When a nearest-neighbor Li_{i}–Ge_{Si} pair in α-quartz SiO2 (charge 0, spin 1/2, about C1 symmetry, nucleus: O with 1 Si at 1.60 Å and 1 Ge at 1.81 Å, 1.81 Å from the atom with the most spin) is calculated with DD-PBE0 on HSE06 geometries (remark: this charge is never the stable one), the isotropic ¹⁷O HFCC is -128 MHz, the ¹⁷O dipolar hyperfine coupling T (A∥ = a_iso + 2T) is -28.0 MHz, the e²qQ/h for ¹⁷O is -4.91 MHz and the spin-up minus spin-down electron count in the atom's Voronoi cell is 0.164 electrons.